bare NiO(100) surface, etch step SOCl2(g) → Cl (on 1 Ni) + SOCl (on 2 Ni and 1 O), with the surface's Ni-O parted (SOCl2 breaking its S-Cl bond), 1.38 nm² cell
functional: HSE06-D3(BJ)//r2SCAN+rVV10
remark: not checked against measurements; no Hubbard U; other bonds change too
energy of reaction ΔEr for the same dissociation to the most energetically favorable product found (referenced to separated reactants, bonding not necessarily as written): -1.71 eV

amorphous Al2O3 with 7.2 F per nm², etch step HF(g) → F (on 1 Al) + H (on 1 O), with the surface's O-Al and O-Al parted (HF splitting its H-F bond, starting over Al and O), 1.11 nm² cell
functional: HSE06-D3(BJ)//r2SCAN+rVV10
remark: not checked against measurements; one patch of a glass that a learned potential made; other bonds change too; the surface is metastable, as it has a lower form
energy of the same dissociation relative to the separated reactants, product in its lowest-energy structure found even if bonded otherwise than in the equation: -1.94 eV